[DFT-PBEsol] C at the Σ5 (001) twist grain boundary in fcc Cu, one solute atom per 0.64 nm² (remark: the same calculation in r2SCAN missed its lab check): segregation energy from an interstitial site in bulk Cu (negative if bound) (most stable site) = -0.91 eV